Simulation summary

DFT-r2SCAN predicts that double perovskite Sr2YTaO6 (remark: without LO-TO splitting) has a top zone-centre optical mode of 800 1/cm.
DFT-r2SCAN gives Cu2CdSiS4 (#121) a vibrational Helmholtz free energy at 50 K of 41 meV/atom, a vibrational Helmholtz free energy at 100 K of 38 meV/atom, a vibrational Helmholtz free energy at 200 K of 21 meV/atom, a vibrational Helmholtz free energy at 298 K of -6 meV/atom, a vibrational Helmholtz free energy at 600 K of -128 meV/atom and a vibrational Helmholtz free energy at 1000 K of -348 meV/atom.